First-principles data

formula & symmetry & theory & E_vac − EF [eV] \\
\hline
Sc2AlH2(10-10) surface & #164 & DFT (r2SCAN) & 3.46 \\
Hf4C2N(3 1 -1) surface & #12 & DFT (r2SCAN) & 4.13 \\